RbZnBe3F9 (P-6c2) by r2SCAN meta-GGA (remark: signs depend on the cell's orientation) -> piezoelectric stress coefficient e$_{22}$ 0.08 C/m2
elpasolite caesium silver antimony chloride, mobile holes (h⁺) by HSE06 + SOC -> thermopower S with 1e+18 carriers/cm³ at 600 K 608 μV/K, thermopower S with 1e+19 carriers/cm³ at 600 K 411 μV/K, thermopower S with 1e+20 carriers/cm³ at 600 K 221 μV/K, thermopower S with 1e+21 carriers/cm³ at 600 K 58 μV/K
SrCaZn$_{2}$F$_{8}$ (I$\bar{4}$, no. 82), for T = 300 K by r2SCAN meta-GGA -> lattice contribution to the thermal conductivity 1.6 W/m-K, isotope-pure lattice thermal conductivity (LTC) 1.6 W/m-K, κ$_{ph}$ with boundary scattering for 100 nm grains 1.5 W/m-K, phonon thermal diffusivity 0.61 mm²/s, isochoric volumetric heat capacity 2.68 MJ/(m³ K), specific-heat-weighted anharmonic phonon linewidth in percent of frequency 6.6
rubidium tetrathiotungstate (Rb$_{2}$WS$_{4}$) (Pnma, no. 62), for T = 300 K by r2SCAN+rVV10 -> frequency ω at which the normalized cumulative κ$_{L}$ reaches 50% 25 cm-1, frequency ω at which the normalized cumulative κ$_{L}$ reaches 90% 53 cm-1
ordered CdSe$_{0.2}$S$_{0.8}$ (R3m, no. 160) by r2SCAN+rVV10 -> √⟨u²⟩ per Cartesian component for Cd at 298 K 0.144 Å, √⟨u²⟩ per Cartesian component for Se at 298 K 0.136 Å, √⟨u²⟩ per Cartesian component for S at 298 K 0.126 Å
Y$_{3}$AlS$_{6}$ (Cmc2$_{1}$, no. 36) by r2SCAN meta-GGA (remark: signs depend on the cell's orientation) -> piezoelectric stress coefficient e$_{15}$ 0.07 C/m2, piezoelectric stress coefficient e$_{24}$ 0.00 C/m2, piezoelectric stress coefficient e$_{31}$ -0.09 C/m2, piezoelectric stress coefficient e$_{32}$ -0.21 C/m2, piezoelectric stress coefficient e$_{33}$ 0.05 C/m2
bornhardtite (tricobalt tetraselenide) by r2SCAN meta-GGA -> enthalpy of formation -0.3 eV per atom; vs measured: Co0.75Se (alloy, γ): formation enthalpy -71.4 kJ/mol (873 K result recalculated to 298 K with estimated heat capacity, isopiestic vapour pressure)
Ba$_{2}$CuAsO (P2$_{1}$/m, no. 11), for T = 300 K by r2SCAN+rVV10 -> median free path ℓ of the phonons that carry heat 27 nm, thermal-conductivity-weighted median phonon group velocity 2.0 km/s, median relaxation time τ of the heat carriers 11 ps
In$_{4}$Ti$_{3}$Br$_{12}$ (Cm, no. 8) by r2SCAN+U+rVV10 -> Ti–Br nearest-neighbor distance 2.54 Å, In–Br nearest-neighbor distance 3.08 Å
ZnIn2SnO6 (R3), electrons by HSE06 + SOC -> thermopower S with 1e+18 carriers/cm³ at 900 K -445 μV/K, thermopower S with 1e+19 carriers/cm³ at 900 K -251 μV/K, thermopower S with 1e+20 carriers/cm³ at 900 K -93 μV/K
Rb$_{3}$Sc(OH)$_{6}$ (R$\bar{3}$c, no. 167), mobile holes (h⁺) by r2SCAN + SOC (remark: The holes are so heavy that they may hop rather than move in bands, which the calculation assumes) -> peak thermoelectric power factor per relaxation time at room temperature 7.9 ×10¹⁰ W/(m K² s), peak thermoelectric power factor per relaxation time at 600 K 9.0 ×10¹⁰ W/(m K² s), peak thermoelectric power factor per relaxation time at 900 K 8.9 ×10¹⁰ W/(m K² s)
NiAs-type CuSn by r2SCAN meta-GGA -> rms displacement of Cu along c at 298 K 0.081 Å, rms displacement of Cu perpendicular to c at 298 K 0.110 Å, rms displacement of Sn along c at 298 K 0.097 Å, rms displacement of Sn perpendicular to c at 298 K 0.099 Å
CrW2Se2S4 (R3m) by PBEsol+U (remark: signs depend on the cell's orientation) -> piezoelectric stress coefficient e$_{31}$ 0.00 C/m2, piezoelectric stress coefficient e$_{32}$ 0.00 C/m2, piezoelectric stress coefficient e$_{33}$ 0.01 C/m2, piezoelectric stress coefficient e$_{35}$ 0.00 C/m2
BiNi$_{2}$BP$_{2}$O$_{10}$ (P2$_{1}$/m, no. 11), for T = 300 K by r2SCAN+U -> lattice contribution to the thermal conductivity 3.1 W/m-K, isotope-pure lattice thermal conductivity (LTC) 3.1 W/m-K, κ$_{ph}$ with boundary scattering for 100 nm grains 2.2 W/m-K, phonon thermal diffusivity 1.3 mm²/s, isochoric volumetric heat capacity 2.49 MJ/(m³ K), specific-heat-weighted anharmonic phonon linewidth in percent of frequency 2.2
Mg$_{6}$Sn$_{2}$Si (Immm, no. 71) by r2SCAN meta-GGA -> vibrational Helmholtz free energy at 50 K 34 meV per atom, vibrational Helmholtz free energy at 100 K 31 meV per atom, vibrational Helmholtz free energy at 200 K 15 meV per atom, vibrational Helmholtz free energy at 298 K -12 meV per atom, vibrational Helmholtz free energy at 600 K -137 meV per atom, vibrational Helmholtz free energy at 1000 K -362 meV per atom
lanthanum hexaboride (LaB$_{6}$) (Pm$\bar{3}$m, no. 221) by r2SCAN meta-GGA -> resistivity ρ at 300 K 7 micro-ohm cm; vs measured: resistivity 15 μΩ cm (CaB6 type)